DFT results

At the PET-OMAD-S (machine-learned potential) level, CuGaI3Br in Cm (remark: doubtful: it includes the strain energy of another functional's geometry) shows a ΔE_mix vs. C2/m CuGaBr4 and C2/m CuGaI4 of 2.340 meV atom⁻¹.
At the PET-OMAD-S (machine-learned potential) level, CuGaI2Br2 in C2/m (remark: doubtful: it includes the strain energy of another functional's geometry) shows a ΔE_mix vs. C2/m CuGaBr4 and C2/m CuGaI4 of 4.574 meV atom⁻¹.